SnGe2As3 (C2/m)
functional: r2SCAN+rVV10
density: 5.38 g/cm³
energy relative to competing phases: 30 meV/atom
atomisation energy per atom: 3.50 eV atom⁻¹